compound, space group, case, functional, result, experimental value
Y2Sc2InN5, I4/mmm, (001)-plane biaxial strain: -0.5%, PBE, lattice strain Δd/d0 of the (001) planes 0.314 %, -
LiBiCl4, -, "ultrathin sheet, strained -0.75% along both in-plane axes", PBE, calculated Eg^dir 3.168 eV, -
InScO3, R3c, -, PBE, bulk modulus B0 161 GPa, -
GeSi2N4, P21/m, -, GFN1-xTB (tight binding), electron effective mass m* 0.98 m_e, -
Na2HgO2, I4/mmm, +1.6% biaxial strain in the (001) plane, PBE, lowest zone-center optical phonon frequency (negative if imaginary) 105.5 cm^-1; direction-averaged optical dielectric constant 3.547; n∞ (orientational average) 1.883, -
K2VNbS6, P4/m, at p = 6 GPa, PBE, average DOS within approximately ±0.2 eV of the Fermi level 0.392 states/eV per atom, -
MgFe2O4, I41/amd, -, PBEsol, maximum local spin moment 3.647 Bohr magnetons, "MgFe2O4 (spinel, Fd-3m): ordered moment = 3.89 μB (for Fe, Fe3+ on tetrahedral A site, 14 mol% Mg on A sites, neutron diffraction)"
ordered Ga0.5Al0.5N, P3m1, -, GW (G0W0@PBE), calculated Eg^dir 4.107 eV, -
Janus PtSSe, -, P3m1 atomic arrangement with 50% mixed pairs, PBE+D3(BJ), lattice constant a 3.678 Å; lattice parameter c 18.84 Å; D_calc 9.211 g/cm^3; mean NN distance 2.452 Å, -
InGaAsBi, Pmm2, (100)-plane biaxial strain: +2.4%, PET-MAD-S 1.6 (machine-learned potential), energy relative to the unstrained structure 8.230 meV atom⁻¹; average in-plane stress (σxx + σyy)/2 (tensile > 0) 1.786 GPa, -
ordered Hg0.25Zn0.75S0.5Se0.5, Cm, -0.75% axial strain in the [100] direction, MACE-MPA-0 (machine-learned potential), atomic volume 23.4 Å^3/atom, -
anatase titanium dioxide, I41/amd, at p = 8 GPa, PBE, ε(0) 47.2, "TiO2 (anatase, I41/amd) at ambient pressure: static permittivity = 31"